Simulation summary

SevenNet-0 (machine-learned potential) gives L10 PtNi [P4/mmm] (at 8 GPa) (remark: without LO-TO splitting) a top zone-centre optical mode of 230 cm^-1.